First-principles data

formula; space group; system; method; remark; result
In2PdNi; No. 123; -; PET-OMat-S (machine-learned potential); -; lowest zone-center optical phonon frequency (negative if imaginary) 50.95 cm⁻¹
B4P3Sb; P3m1; +0.5% uniaxial strain along [1-100]; BEEF-vdW; -; lowest zone-center optical phonon frequency (negative if imaginary) 105.9 cm⁻¹
PdNi2InSb; No. 156; at 2.5 GPa; HSE; -; lowest zone-center optical phonon frequency (negative if imaginary) 91.93 cm⁻¹
La3RuZn2; No. 123; (001)-plane biaxial strain: -1.6%; MACE-MPA-0 (machine-learned potential); -; lowest zone-center optical phonon frequency (negative if imaginary) 29.56 cm⁻¹
AuSb; No. 63; -; BEEF-vdW; -; lowest zone-center optical phonon frequency (negative if imaginary) 48.69 cm⁻¹
NaLiTe; P-62m; -; GGA-PBEsol; -; "lowest zone-center optical phonon frequency (negative if imaginary) 69.86 cm⁻¹; mean electronic dielectric constant ε∞ 5.593; directionally averaged long-wavelength refractive index 2.365; signed birefringence (nε − nω) -0.026"
HfTaF6; No. 225; fixed HfVF6 cell; HSE; doubtful: a missing or small moment may come from starting with too little spin, or none; lowest zone-center optical phonon frequency (negative if imaginary) -1083 cm⁻¹
Cs2YbCl4; No. 139; at 3 GPa; HSE; -; lowest zone-center optical phonon frequency (negative if imaginary) 42.91 cm⁻¹
In6As5Sb; P-4m2; -; r²SCAN; -; "lowest zone-center optical phonon frequency (negative if imaginary) 35.31 cm⁻¹; average lattice thermal conductivity at 300 K 14.17 W/(m K); lattice contribution to the thermal conductivity normal to the c axis at 300 K 15.39 W/(m K); lattice thermal conductivity (κxx + κyy + κzz)/3 at 300 K with one isotope per element 14.20 W/(m K)"
Pb3MgSnS5; No. 160; -; PET-OMat-S (machine-learned potential); -; lowest zone-center optical phonon frequency (negative if imaginary) 31.92 cm⁻¹
SrMg2In; No. 216; -; HISS; -; lowest zone-center optical phonon frequency (negative if imaginary) 109.7 cm⁻¹
Hf2Se3Te; No. 156; -2.25% [1-100] uniaxial strain; r2SCAN+D3(BJ); -; lowest zone-center optical phonon frequency (negative if imaginary) 19.77 cm⁻¹